| crystal | case | theory | remark | result |
|---|---|---|---|---|
| hydroxylated monoclinic HfO<sub>2</sub>(001) surface (7.6 bridging OH/nm²) | Cl atom (bonded to Hf; one of 2 alike) of intact adsorbed HfCl4, surface concentration Γ = 0.95 nm⁻² | r2SCAN ΔSCF on r2SCAN+rVV10 geometries | not checked against measurements; partly dissociated, with a bond stretched by over 18% | Cl 2p3/2 BE shift (reference: Cl attached to Hf in HfCl<sub>4</sub> vapor) -3.14 eV; Cl 2p3/2 CLS in the initial-state approximation, relative to Cl bonded to Hf in isolated HfCl<sub>4</sub> molecules -2.03 eV; Cl 2p3/2 core-level shift minus its initial-state part, relative to Cl bonded to Hf in gas-phase HfCl<sub>4</sub> -1.11 eV |
| α-quartz SiO2(0001) with 9.7 geminal silanols per nm² | Cl atom (bonded to Ta; Cl-Ta 2.31 Å; one of 4 alike) of intact adsorbed TaCl5, coverage 0.70 per nm² | HSE06 ΔSCF on r2SCAN+rVV10 geometries | not checked against measurements | Cl 2p3/2 core-electron binding-energy shift relative to molecular TaCl<sub>5</sub> in the gas phase, Cl bound to Ta, mean over 5 atoms -1.22 eV |
| bare monoclinic ZrO2(-111) | Cl atom (in Cl5W; bonded to W; Cl-W 2.31 Å) of reacted WCl6 (split into Cl5W (on O and Zr) and Cl (on Zr)), coverage 0.75 per nm² | PBEsol ΔSCF on r2SCAN+rVV10 geometries | not checked against measurements; other products may be lower; less sure, as electrons probably drifted into a level that the hole pulls down | Cl 2p3/2 BE shift (reference: Cl attached to W in WCl<sub>6</sub> vapor) -1.47 eV |
| adsorbate-free (111) surface of CoSi<sub>2</sub> with Si/Co/Si as its top three atomic layers | Cl atom (bonded to Si and Co of the surface; one of 2 alike) of intact adsorbed SnCl4, surface concentration Γ = 0.91 nm⁻² | r2SCAN ΔSCF on r2SCAN+rVV10 geometries | not checked against measurements; partly dissociated, with a bond stretched by over 18%; at best metastable, as a reacted form is lower | Cl 2p3/2 binding energy shift relative to Cl bonded to Sn in gas-phase SnCl<sub>4</sub> (work function of the adsorbate-free surface added) -2.14 eV; Cl 2p3/2 BE shift, initial-state part (adsorbate-free surface WF added, reference: Cl bonded to Sn in gas-phase SnCl<sub>4</sub>) 0.73 eV; electronic relaxation part of the work-function-corrected chlorine 2p3/2 XPS shift vs. Cl attached to Sn in SnCl<sub>4</sub> vapour (Φ of the adsorbate-free surface added) -2.87 eV |
| bare Ir(111) surface | Cl atom (in Cl3W; bonded to W, and to Ir of the surface; one of 2 alike) of the adsorbed product of the step WCl4* → WCl3* + Cl* (earlier: WCl5 dissociates at its bond to Cl), surface concentration Γ = 0.98 nm⁻² | PBEsol ΔSCF on r2SCAN+rVV10 geometries | not checked against measurements; the product may have lower forms | Cl 2p3/2 binding energy shift relative to Cl bonded to H in gas-phase HCl (work function of the adsorbate-free surface added) -2.89 eV |
| bare Ge(100), with buckled dimers (p(2×2)) | Cl atom (bonded to Ge of the surface; one of 2 alike) of reacted GeCl4 (split into Cl2Ge (on Ge) and 2 × Cl (on Ge)), coverage 0.78 per nm² | r2SCAN ΔSCF on r2SCAN+rVV10 geometries | not checked against measurements; other products may be lower | Cl 2p3/2 BE shift (reference: Cl attached to Ge in GeCl<sub>4</sub> vapor) -3.64 eV; Cl 2p3/2 CLS in the initial-state approximation, relative to Cl bonded to Ge in isolated GeCl<sub>4</sub> molecules -1.51 eV; Cl 2p3/2 core-level shift minus its initial-state part, relative to Cl bonded to Ge in gas-phase GeCl<sub>4</sub> -2.13 eV |
| bare, unpassivated (100) MgO | Cl atom (bonded to Si, and to Mg of the surface; Cl-Si 2.11 Å, Cl-surface Mg 2.75 Å) of intact adsorbed SiHCl3, surface concentration Γ = 0.71 nm⁻² | PBEsol ΔSCF on r2SCAN+rVV10 geometries | not checked against measurements; a bond of the surface opens | Cl 2p3/2 BE shift (reference: Cl attached to Si in SiHCl<sub>3</sub> vapor) -2.39 eV |
| Si(100)-(2×1), with one F on each dimer atom | Cl atom (bonded to Ta; Cl-Ta 2.23 Å) of intact adsorbed TaCl5, coverage 0.85 per nm² | PBEsol ΔSCF on r2SCAN+rVV10 geometries | not checked against measurements; less sure, as electrons probably drifted into a level that the hole pulls down | Cl 2p3/2 core-electron binding-energy shift relative to molecular TaCl<sub>5</sub> in the gas phase, Cl bound to Ta, mean over 5 atoms -0.34 eV |
| bare Mo(110) surface | Cl atom (bonded to 3 Mo of the surface; one of 3 alike) of reacted NbCl5 (split into Cl2Nb (on Mo) and 3 × Cl (on Mo)), surface concentration Γ = 0.89 nm⁻² | RPBE ΔSCF on r2SCAN+rVV10 geometries | not checked against measurements; other products may be lower | ΔE<sub>B</sub>(Cl 2p3/2) + Φ(adsorbate-free surface), relative to the average over 5 Cl bonded to Nb in gaseous NbCl<sub>5</sub> -1.85 eV |
| hydroxylated hexagonal La<sub>2</sub>O<sub>3</sub>(0001) (10.0 OH/nm²) | Cl atom (bonded to 2 La of the surface; accepting 3 H bonds from O) of reacted SiMe3Cl (split into C3H9Si (on O) and Cl (on La)), surface concentration Γ = 0.83 nm⁻² | HSE06 ΔSCF on r2SCAN+rVV10 geometries | not checked against measurements; one of several forms of this termination; the surface is metastable, as it has a lower form; other products may be lower; a little less sure, as it converged slowly | Cl 2p3/2 XPS chemical shift from Cl bound to Si in gas-phase chlorotrimethylsilane (TMSCl) -3.91 eV |
| bare Al(111) | Cl atom (in Cl2HSi; bonded to Si, and to Al of the surface) of reacted SiHCl3 (split into Cl2HSi (on Al) and Cl (on Al)), coverage 0.91 per nm² | r2SCAN ΔSCF on r2SCAN+rVV10 geometries | not checked against measurements; other products may be lower | Cl 2p3/2 binding energy shift relative to Cl bonded to Si in gas-phase SiHCl<sub>3</sub> (work function of the adsorbate-free surface added) -3.11 eV; Cl 2p3/2 BE shift, initial-state part (adsorbate-free surface WF added, reference: Cl bonded to Si in gas-phase SiHCl<sub>3</sub>) -0.33 eV; electronic relaxation part of the work-function-corrected chlorine 2p3/2 XPS shift vs. Cl attached to Si in SiHCl<sub>3</sub> vapour (Φ of the adsorbate-free surface added) -2.78 eV |
| zinc-blende ZnS(110) surface with one H<sub>2</sub>S for every top-layer Zn, a third of them dissociated into SH and H | Cl atom (in Cl3Ti; bonded to Ti; one of 3 alike) of the adsorbed product of the step S-H* + TiCl4 → S-TiCl3* + HCl, surface concentration Γ = 0.82 nm⁻² | HSE06 ΔSCF on r2SCAN+rVV10 geometries | not checked against measurements; the surface is metastable, as it has a lower form; the product may have lower forms | Cl 2p3/2 BE shift (reference: Cl attached to Ti in TiCl<sub>4</sub> vapor) -2.13 eV |
| gaseous dichlorodioxochromium (CrO2Cl2) | Cl atom (bonded to Cr; one of 2 alike), single molecule in vacuum | all-electron r2SCAN ΔSCF on r2SCAN+rVV10 geometries | - | Cl 2p3/2 BE shift (reference: Cl attached to H in HCl vapor) -0.89 eV |
| AlN(0001), with three F for every four top Al atoms | Cl atom (bonded to Al, and to Al of the surface; Cl-Al 2.56 Å, Cl-surface Al 2.21 Å) of intact adsorbed AlCl3, coverage 1.00 per nm² | PBEsol ΔSCF on r2SCAN+rVV10 geometries | not checked against measurements; the slab has an unscreened polarization field; partly dissociated, with a bond stretched by over 18%; at best metastable, as a reacted form is lower; a bond of the surface opens | Cl 2p3/2 BE shift (reference: Cl attached to Al in AlCl<sub>3</sub> vapor) -1.14 eV |
| bare α-Al2O3(0001) | Cl atom (bonded to Al of the surface) of intact adsorbed SiH3Cl, coverage 0.73 per nm² | HSE06 ΔSCF on r2SCAN+rVV10 geometries | not checked against measurements; partly dissociated, with a bond stretched by over 18%; at best metastable, as a reacted form is lower; a bond of the surface opens | Cl 2p3/2 BE shift (reference: Cl attached to Si in SiH<sub>3</sub>Cl vapor) -1.83 eV |
| β-Si<sub>3</sub>N<sub>4</sub>(0001) slab terminated by 6.0 NH<sub>2</sub> and 6.0 NH per square nanometer of surface | Cl atom (in Cl4H5HfN3Ta; bonded to Ta; Cl-Ta 2.42 Å; one of 3 alike) of the adsorbed product of the step Hf-N-H* + TaCl5 → Hf-N-TaCl4* + HCl (earlier: HfCl4 binds at N-H and loses Cl as HCl, then NH3 replaces the grafted group's Cl with NH2, releasing HCl (three times)), surface concentration Γ = 0.67 nm⁻² | PBEsol ΔSCF on r2SCAN+rVV10 geometries | not checked against measurements; the product may have lower forms | Cl 2p3/2 core-electron binding-energy shift relative to molecular TaCl<sub>5</sub> in the gas phase, Cl bound to Ta, mean over 5 atoms -3.96 eV |
| bare Co(0001) | Cl atom (bonded to Mo, and to 2 Co of the surface; one of 2 alike) of intact adsorbed MoOCl4, coverage 1.19 per nm² | PBEsol ΔSCF on r2SCAN+rVV10 geometries | not checked against measurements; at best metastable, as a reacted form is lower | Cl 2p3/2 binding energy shift relative to Cl bonded to Mo in gas-phase MoOCl<sub>4</sub> (work function of the adsorbate-free surface added) -1.83 eV |
| bare Cu(100) | Cl atom (bonded to 4 Cu of the surface) of reacted SiCl4 (split into Cl3Si (on Cu) and Cl (on Cu)), coverage 0.99 per nm² | PBEsol ΔSCF on r2SCAN+rVV10 geometries | not checked against measurements; other products may be lower | Cl 2p3/2 binding energy shift relative to Cl bonded to Si in gas-phase SiCl<sub>4</sub> (work function of the adsorbate-free surface added) -3.28 eV |
| bare β-Ga2O3(010) | Cl atom (in AlCl2; bonded to Al, and to Ga of the surface) of reacted AlCl3 (split into AlCl2 (on Ga and O) and Cl (on Ga)), coverage 0.73 per nm² | r2SCAN ΔSCF on r2SCAN+rVV10 geometries | not checked against measurements; the surface is metastable, as it has a lower form; other products may be lower | Cl 2p3/2 BE shift (reference: Cl attached to Al in AlCl<sub>3</sub> vapor) -0.46 eV; Cl 2p3/2 CLS in the initial-state approximation, relative to Cl bonded to Al in isolated AlCl<sub>3</sub> molecules 1.04 eV; Cl 2p3/2 core-level shift minus its initial-state part, relative to Cl bonded to Al in gas-phase AlCl<sub>3</sub> -1.50 eV |
| amorphous InGaZnO4 with 6.9 OH per nm² | Cl atom (in Cl2HOTi; bonded to Ti; one of 2 alike) of the adsorbed product of the step O-TiCl3* + H2O → O-TiCl2(OH)* + HCl (earlier: TiCl4 binds at O-H and loses Cl as HCl), coverage 0.86 per nm² | r2SCAN ΔSCF on r2SCAN+rVV10 geometries | not checked against measurements; one small patch, and a learned potential made the glass; the surface is metastable, as it has a lower form; the product may have lower forms | Cl 2p3/2 BE shift (reference: Cl attached to Ti in TiCl<sub>4</sub> vapor) -2.57 eV; Cl 2p3/2 CLS in the initial-state approximation, relative to Cl bonded to Ti in isolated TiCl<sub>4</sub> molecules -1.74 eV; Cl 2p3/2 core-level shift minus its initial-state part, relative to Cl bonded to Ti in gas-phase TiCl<sub>4</sub> -0.83 eV |
| bare Rh(111) surface | Cl atom (in Cl2Si; bonded to Si, and to Rh of the surface) of reacted SiHCl3 (split into Cl2Si (on Rh), H (on Rh) and Cl (on Rh)), surface concentration Γ = 1.01 nm⁻² | r2SCAN ΔSCF on r2SCAN+rVV10 geometries | not checked against measurements; other products may be lower | Cl 2p3/2 binding energy shift relative to Cl bonded to Si in gas-phase SiHCl<sub>3</sub> (work function of the adsorbate-free surface added) -2.67 eV; Cl 2p3/2 BE shift, initial-state part (adsorbate-free surface WF added, reference: Cl bonded to Si in gas-phase SiHCl<sub>3</sub>) 0.46 eV; electronic relaxation part of the work-function-corrected chlorine 2p3/2 XPS shift vs. Cl attached to Si in SiHCl<sub>3</sub> vapour (Φ of the adsorbate-free surface added) -3.13 eV |
| surface-hydroxylated anatase TiO<sub>2</sub>(001) (4.7 OH_t/nm²) | Cl atom (bonded to Mo, and to Ti of the surface) of intact adsorbed MoO2Cl2, surface concentration Γ = 0.78 nm⁻² | HSE06 ΔSCF on r2SCAN+rVV10 geometries | not checked against measurements; the real surface's full reconstruction is left out | Cl 2p3/2 BE shift (reference: Cl attached to Mo in MoO<sub>2</sub>Cl<sub>2</sub> vapor) -1.81 eV |
| bare NiSi(010), in the setting Pnma, whose b is the shortest axis | Cl atom (bonded to Si of the surface; one of 2 alike) of reacted TaCl5 (split into Cl3Ta (on Ni and Si) and 2 × Cl (on Si)), coverage 0.89 per nm² | RPBE ΔSCF on r2SCAN+rVV10 geometries | not checked against measurements; the thin slab distorts; the surface is metastable, as it has a lower form; other products may be lower | ΔE<sub>B</sub>(Cl 2p3/2) + Φ(adsorbate-free surface), relative to the average over 5 Cl bonded to Ta in gaseous TaCl<sub>5</sub> -2.71 eV |